Simulation summary

[r²SCAN] HfZrTi2Si8 (space group Cm), Ti-site Ta (Ta(Ti)), site fraction 1/4: substitution energy = 0.81 eV
[r2SCAN+rVV10] BiSbTe3 (space group R3m), freestanding sheet, 1L nanosheet (remark: doubtful): CBM depth below vacuum = 4.16 eV
[r2SCAN+D3(BJ)-ATM] Pd3PtTe4, thin film exposing the (10-10) face, ~7 Å thick: work function = 4.80 eV
[WC] tetragonal SiS2 (space group I-42d), neutral Si-on-S antisite, 24-atom cell, Si-rich (remark: doubtful: it includes the strain energy of another functional's geometry): formation energy = 2.44 eV
[r²SCAN] Ti2VPt (space group Fm-3m), neutral vanadium monovacancy (v(V)), simulation box of 32 atoms (remark: doubtful): density of electronic states g(E) within roughly 0.4 eV on either side of the Fermi level = 0.767 states/eV per atom, spin polarization P close to the Fermi level = -55.47 %, net spin magnetization integrated over the cell = 6.649 μ_B, largest local spin magnetic moment μ_spin = 2.159 μ_B
[HSE06@PBE] Ge2NPO (010) (space group Cc), 12.4 Å thick film: valence band maximum below the vacuum level = 6.22 eV
[PBE] CrB-type CaSi (space group Cmcm): density of electronic states g(E) within roughly 0.2 eV on either side of the Fermi level = 0.450 states/eV per atom, average band velocity magnitude at EF = 3.736 10⁵ m/s
[HSE06] hexagonal FeTe: net magnetic moment μ = 1.28 μ_B/atom
[r²SCAN] CrNbO4 (space group I-4m2), N substituting for O (next to 1 Cr and 2 Nb), 12.5% N: density of electronic states g(E) within roughly 0.4 eV on either side of the Fermi level = 0.283 states/eV per atom, spin polarization P close to the Fermi level = 99.99 %, net spin magnetization integrated over the cell = 5 μ_B, largest local spin magnetic moment μ_spin = 2.544 μ_B
[HSE06@PBE] InAl2P3 (space group Imm2), (100) surface, 8.0 Å film: calculated lowest direct bandgap = 2.520 eV
[rev-vdW-DF2] Mo2S3Se (space group P21/m), freestanding sheet, 2-layer-thick film (remark: doubtful): effective mass of electrons = 0.64 m_e
[rev-vdW-DF2] α-Ta2C (space group P-3m1), (10-10) surface, 8.0 Å film: density of electronic states g(E) within roughly 0.2 eV on either side of the Fermi level = 0.836 states/eV per atom